A surface N atom (bonded to 3 Al, and to C of the adsorbate; 0.1 Å above the adsorbate-free surface's top heavy atom) beside intact adsorbed Mo(CO)6 on bare AlN (10-10) substrate (surface coverage 1.08 nm⁻²) was studied in HSE06 ΔSCF on r²SCAN+rVV10 geometries (remark: its lab check passed, but had no case like this; a bond of the surface opens), where its N 1s core ionization energy (relative to the vacuum level of the surface with no adsorbate, calibrated using one experimental peak) equals 402.56 eV and its N 1s relative binding energy (substrate line set to zero) equals 1.44 eV.

An N atom (in C10H31N5Ta; bonded to 2 C and Ta; one of 4 alike) of reacted Ta(NMe2)5 (turned into C10H31N5Ta (with H from the slab, on O)) on hydroxylated monoclinic ZrO2(-111), with 4.5 bridging OH per nm² (coverage 0.75 per nm²) was studied in PBEsol ΔSCF on r²SCAN+rVV10 geometries (remark: its lab check passed, but had no case like this; other products may be lower), where its N 1s core ionization energy (relative to the vacuum level of the surface with no adsorbate, calibrated using one experimental peak) equals 402.65 eV.

An N atom (bonded to H, C and N; donating an H bond to O) of intact adsorbed 1,2,4-triazole on TiO₂(001) (anatase, hydroxylated, terminal OH at 4.7 nm⁻²) (surface coverage 0.78 nm⁻²) was studied in r²SCAN ΔSCF on r²SCAN+rVV10 geometries (remark: the real surface's full reconstruction is left out), where its N 1s core ionization energy (relative to the vacuum level of the surface with no adsorbate, calibrated using one experimental peak) equals 406.88 eV.

An N atom (bonded to 2 C and Si, and to Cu of the surface) of intact adsorbed SiH3(NEt2) on clean Cu(111) (surface coverage 1.14 nm⁻²) was studied in PBEsol ΔSCF on r²SCAN+rVV10 geometries (remark: its lab check passed, but had no case like this), where its N 1s core-level binding energy relative to E_F (calibrated against one experimental peak) equals 398.85 eV.

Within r²SCAN ΔSCF on r²SCAN+rVV10 geometries, a surface N atom (bonded to 2 Si, and to Ta of the adsorbate; level with the adsorbate-free surface's top heavy atom) beside intact adsorbed Ta(NMe2)5 on bare (0001)-oriented β-Si₃N₄ surface (surface coverage 0.67 nm⁻²) (remark: its lab check passed, but had no case like this; the surface is metastable, as it has a lower form; at best metastable, as a reacted form is lower) is found to have a N 1s core ionization energy (relative to the vacuum level of the surface with no adsorbate, calibrated using one experimental peak) of 402.59 eV, a N 1s relative binding energy (substrate line set to zero) of -0.05 eV, a N 1s CLS in the initial-state approximation, relative to the substrate peak of 0.49 eV and a relaxation contribution to the N 1s chemical shift with respect to the substrate peak of -0.54 eV.

Within PBEsol ΔSCF on r²SCAN+rVV10 geometries, an N atom (in C4H10NSi; bonded to 2 C and Si) of reacted SiH3(NEt2) (split into C4H10NSi (on Rh) and 3 × H (on Rh)) on clean Rh(111) (surface coverage 1.01 nm⁻²) (remark: its lab check passed, but had no case like this; other products may be lower) is found to have a N 1s core-level binding energy relative to E_F (calibrated against one experimental peak) of 398.19 eV.

Within PBEsol ΔSCF on r²SCAN+rVV10 geometries, an N atom (in C6H14N; bonded to 2 C, and to In of the surface) of the adsorbed product of the step SiH3(NiPr2) → SiH3* + NiPr2* on bare InAs (110) substrate (surface coverage 0.64 nm⁻²) (remark: its lab check passed, but had no case like this; the product may have lower forms) is found to have a N 1s core ionization energy (relative to the vacuum level of the surface with no adsorbate, calibrated using one experimental peak) of 401.48 eV.

An N atom (bonded to 3 F, and to W of the surface) of intact adsorbed NF3 on clean W(110) (surface coverage 0.88 nm⁻²) was studied in RPBE ΔSCF on r²SCAN+rVV10 geometries (remark: its lab check passed, but had no case like this; at best metastable, as a reacted form is lower), where its N 1s core-level binding energy relative to E_F (calibrated against one experimental peak) equals 404.63 eV.